Simulation summary

Calculations on As substituting for S (site 4 of 6) in HfSnS3Se in P3m1 (1 in 18) with r²SCAN+D3(BJ) yield a cell length a of 3.680 angstrom, a c-axis length of 24.30 angstrom, a doped-site bond distance d_avg, averaged over the 3 nearest neighbours of 2.706 angstrom and a change in average atomic volume of 0.604 %.
With BEEF-vdW, we obtain for the (10-11) surface of Pd4Cu3Al2 in P-3m1 (9.9 Å film) (remark: doubtful: it includes the strain energy of another functional's geometry) a surface energy σ of 1.70 J/m^2.
Calculations on a Cd-for-Co substitution (CdCo) (site 1 of 2) in YCo3O6 in C2/m, monoclinic (1/9 substitution) with r²SCAN (remark: doubtful) yield a substitutional energy of 3.08 eV.
With optPBE-vdW, we obtain for S substituting for Sb (8-fold site) in BaSnZnSb2 in Cc (1 in 12) (remark: doubtful) a DOS near E_F (about ±0.4 eV) of 0.210 states/eV per atom.
With r²SCAN, we obtain for Ba2Zn4AlSn3 in P-4m2, tetragonal (remark: doubtful) a DOS near E_F (about ±0.4 eV) of 0.251 states/eV per atom.
Calculations on an In-for-Ti substitution (InTi) (site 2 of 2) in ZnPbTi4N2 in P-6m2, hexagonal (1/16 substitution) with HSE yield a DOS near E_F (about ±0.4 eV) of 0.403 states/eV per atom.
With MS0, we obtain for a Hf-for-Ti substitution (HfTi) in Ti2Cr2AlC3 MAX phase (with 8.33% hafnium) a DOS near E_F (about ±0.4 eV) of 0.378 states/eV per atom, a spin polarization near the Fermi level of 34.39 %, a net μ_spin per cell of 23.12 μB and a highest spin magnetic moment among all atomic sites of 1.997 μB.
With r²SCAN, we obtain for a Mn-for-Cu substitution (MnCu) (site 1 of 4) in PdAu2Cu4Sn5 in P3m1, trigonal (1/12 substitution) a cell length a of 4.171 angstrom, a c-axis length of 15.51 angstrom, a doped-site bond distance d_avg, averaged over the 8 nearest neighbours of 2.721 angstrom and a change in average atomic volume of 0.700 %.
Calculations on a Ca-for-Ti substitution (CaTi) in NiAs-type titanium monoselenide in P6_3/mmc, hexagonal (1/18 substitution) with MACE-MPA-0 (machine-learned potential) yield a substitutional energy of -0.38 eV.
With GGA-PBEsol, we obtain for a Cr-for-Cu substitution (CrCu) in Zn-kapellasite (H6Cu3ZnO6Cl2) (1/6 substitution) a net μ_spin per cell of 7 μB and a highest spin magnetic moment among all atomic sites of 2.521 μB.
Calculations on a thin film exposing the (110) face of Zr2MnRh (thickness of about 11 Å, with substitution of the outermost Mn by Ni) with r²SCAN yield an electron work function of 3.91 eV.
With LDA, we obtain for an As-for-Se substitution (AsSe) (site 3 of 4) in MgZn2SSe2 in Cm, monoclinic (1/8 substitution) (remark: doubtful: the moment doesn't fit the electron count, so bands are partly filled on this k-mesh) a net μ_spin per cell of 0.555 μB and a highest spin magnetic moment among all atomic sites of 0.230 μB.